CaIrRuSn2 (I-4m2, No. 119)
functional: DFT-r2SCAN
remark: without LO-TO splitting
top optical phonon: 241 cm⁻¹